Calculated properties

formula; space group; system; theory; remark; result
H6LuRb3; P21/c, monoclinic; -; HSE06; -; "calculated minimum direct band gap 4.17 eV; calculated band gap including spin-orbit coupling 4.08 eV; calculated density 3.33 g/cm3; energy above the lowest-energy combination of other phases 59 meV/atom"
dicobalt trioxide (Co2O3); C2/m, monoclinic; -; r2SCAN+U+rVV10; -; "modulus of elasticity in shear 45 GPa; modulus of elasticity 116 GPa"
N2Zr3; Fddd, orthorhombic; -; r2SCAN; -; bulk elastic modulus 192 GPa
Ga15PbSb15Sn; R3m, rhombohedral; -; r2SCAN+rVV10; -; enthalpy of formation -0.17 eV atom⁻¹
strontium chlorapatite (Sr5(PO4)3Cl); -; (10-12) surface plane; r2SCAN; -; E_surf 0.74 J m⁻²
AsP2Rb2; Fmmm, orthorhombic; -; r2SCAN+rVV10; -; enthalpy of formation -0.54 eV atom⁻¹
B11Ti6Tl; R3m, rhombohedral; -; r2SCAN; -; total magnetic moment per atom 0.00 μ_B/atom
CCa2; P42/mnm, tetragonal; -; r2SCAN; -; total magnetic moment per atom 0.00 μ_B/atom
AlO3Rh; P63/mmc, hexagonal; -; TASK; -; calculated smallest vertical gap minus fundamental gap at the TASK level 0.13 eV
AlBa2InO5; P-6m2, hexagonal; -; HSE06; -; calculated bandgap energy 3.76 eV
Mg3O10W2; Pbcn, orthorhombic; -; r2SCAN+U; -; "calculated density 5.96 g/cm3; energy above the lowest-energy combination of other phases 129 meV/atom"
Al3Ge2LiNa6O12; P1, triclinic; -; r2SCAN; -; "modulus of elasticity in shear 37 GPa; modulus of elasticity 95 GPa"
OTi3; Pmma, orthorhombic; -; r2SCAN; -; "calculated density 4.96 g/cm3; energy above the lowest-energy combination of other phases -24 meV/atom; crystal binding energy relative to isolated atoms 5.76 eV atom⁻¹; electronic DOS g(E_F) 0.25 per eV per atom"
Hf3O12Sc4; R3, rhombohedral; -; HSE06; -; calculated bandgap energy 6.02 eV
D024 ZrPd3; P63/mmc; -; r2SCAN; -; "modulus of elasticity in shear 85 GPa; modulus of elasticity 222 GPa"
hafnium carbodiimide (Hf(CN2)2); P42/mnm, tetragonal; -; r2SCAN; -; enthalpy of formation -0.59 eV atom⁻¹
Ba3Ir4Ge16; I4/mmm; -; r2SCAN+rVV10; -; bulk elastic modulus 96 GPa
Ca3O13Sr2V3; P-6, hexagonal; -; r2SCAN+rVV10; -; enthalpy of formation -3.07 eV atom⁻¹
B2FeHf2Ir5; P4/mbm, tetragonal; -; r2SCAN; -; total magnetic moment per atom 0.38 μ_B/atom
Ge16Hf15Nb; Cm, monoclinic; -; r2SCAN; -; total magnetic moment per atom 0.00 μ_B/atom
BLa24O48V7; Pm, monoclinic; -; HSE06; -; calculated bandgap energy 2.62 eV
Rh5Ru4; I4/mmm, tetragonal; -; r2SCAN; -; bulk elastic modulus 303 GPa
Be3N10Si5Zn2; I-4, tetragonal; -; HSE06; -; "K_HSE06 229 GPa; G_HSE06 156 GPa; Young's modulus calculated with HSE06 381 GPa"
KMnSiO2F4; P-1; -; r2SCAN+U; the magnetic order is undecided; "largest atomic magnetic moment 3.30 μ_B; μ_0M_s 0.33 T; lowest energy among non-FM spin configurations, referenced to FM 0.0 meV per magnetic atom"
IrSiSe; P21/c; -; r2SCAN; -; V/N 17.3 A^3/atom
AlMn3N; Pm-3m, cubic; -; r2SCAN+rVV10; -; "modulus of elasticity in shear 88 GPa; modulus of elasticity 218 GPa"
LaN5TaTi3(001) slab; Pmmn, orthorhombic; -; PBEsol; -; E_vac − E_F 1.65 eV
Co4Cr2O16Sc3V3; P21, monoclinic; -; r2SCAN; -; enthalpy of formation -2.51 eV atom⁻¹
Co5W; P63/mmc, hexagonal; H interstitial (H(i)); r2SCAN; -; "binding energy of a single interstitial H atom 0.07 eV; change in cell volume induced by one extra hydrogen atom 1.7 Å3; difference in total cell magnetic moment (with minus without one interstitial H atom) -0.69 μ_B; decrease in total magnetic moment on adding one H atom 0.69 μ_B"
MgWN2; P21/m; -; HSE06; -; V/N 9.9 A^3/atom
Bi2In2Se5; P-3m1; -; RPBE; on (0001); "areal double-layer capacitance C_dl from DFT-RPBE 12.0 μF/cm²; potential of zero charge (RPBE) -0.13 V"
In31O32Tc; P4mm, tetragonal; -; r2SCAN; -; bulk elastic modulus 94 GPa